Simulation summary

formula, symmetry, system, theory, result
Cd1 K2 Se4 Si1, I4̄, "uniaxial ε_[110] = +1.5%, ε_⊥ = 0", PET-OMAD-S (machine-learned potential), lowest optical phonon at the zone centre (negative if imaginary) 31.78 cm⁻¹
Ba1 O1 Sr1 Te1, P4/mmm, -, DFT-PBE, lowest optical phonon at the zone centre (negative if imaginary) -158.1 cm⁻¹
ordered Hf₀.₅Ti₀.₅O₂, P2₁/c, -1% [100] uniaxial strain, DFT-PBEsol, lowest optical phonon at the zone centre (negative if imaginary) -148.7 cm⁻¹
rock-salt TiN, Fm3̄m, "uniaxial ε_[110] = +1%, ε_⊥ = 0", GFN1-xTB (tight binding), lowest optical phonon at the zone centre (negative if imaginary) 275.7 cm⁻¹
Ag1 B2 Na1 Te4, I422, -, PET-OMat-S (machine-learned potential), lowest optical phonon at the zone centre (negative if imaginary) -51.22 cm⁻¹
Ga2 N1 Sb1, R3m, -, DFT-PBE, lowest optical phonon at the zone centre (negative if imaginary) 59.02 cm⁻¹
lonsdaleite Ge, -, -, DFT (r2SCAN), lowest optical phonon at the zone centre (negative if imaginary) 57.61 cm⁻¹
cubic diamond (C), -, +3% equibiaxial strain in (001), CHGNet 0.3.0+D3(BJ) (machine-learned potential), lowest optical phonon at the zone centre (negative if imaginary) 1060 cm⁻¹
ordered InGa₀.₅Al₀.₅S₃, P6̄m2, -, MACE-MPA-0 (machine-learned potential), lowest optical phonon at the zone centre (negative if imaginary) -83.54 cm⁻¹
Br6 Pb1 Ti1, R3, -, PBE+D3(BJ), lowest optical phonon at the zone centre (negative if imaginary) 26.87 cm⁻¹; mean electronic relative permittivity 5.837; long-wavelength refractive index (mean over directions) 2.416
ordered Ge₀.₅SiSn₀.₅C, P3m1, -, SevenNet-l3i5 (machine-learned potential), lowest optical phonon at the zone centre (negative if imaginary) 62.09 cm⁻¹
rutile TiO₂, -, -, PW91, lowest optical phonon at the zone centre (negative if imaginary) -56.92 cm⁻¹
Al3 As5 Ga3 N1, Pmm2, -, MACE-MPA-0 (machine-learned potential), lowest optical phonon at the zone centre (negative if imaginary) 49.52 cm⁻¹
Ga1 N3 Sc2, P3̄m1, -0.75% equibiaxial strain in (0001), DFT-PBE, lowest optical phonon at the zone centre (negative if imaginary) 111.4 cm⁻¹
Al1 Ga2 O6 Sc1, R3, -, SevenNet-l3i5+D3(BJ) (machine-learned potential), lowest optical phonon at the zone centre (negative if imaginary) 166.8 cm⁻¹
C3 Si1, P3m1, shear strain of +3.6% between the [0001] and [11̄00] directions, DFT-PBEsol, lowest optical phonon at the zone centre (negative if imaginary) 316.5 cm⁻¹; mean electronic relative permittivity 7.351; long-wavelength refractive index (mean over directions) 2.711